Simulation summary

PbClI (space group P3m1) | LDA | lowest optical phonon at the zone centre (negative if imaginary) 68.12 cm⁻¹
Cr3 Sb8 W1 (space group P422), -3.6% biaxial strain parallel to (110) | optPBE-vdW | density of states within about 0.4 eV of the Fermi level 0.675 states/eV per atom | spin polarisation near the Fermi level 28.16 % | largest spin moment on one atom 2.770 μB | energy relative to the unstrained cell 32.66 meV/atom | mean in-plane stress, positive in tension -7.067 GPa
B2 Nb1 Re1 (space group Amm2) | LDA | density of states within about 0.2 eV of the Fermi level 0.449 states/eV per atom | mean Fermi velocity 5.647 10⁵ m/s
Br3 Cl2 In2 Tl3 (space group Cm), +1.2% biaxial strain parallel to (001) | CHGNet 0.3.0 (machine-learned potential) | volume 36.1 Å³ per atom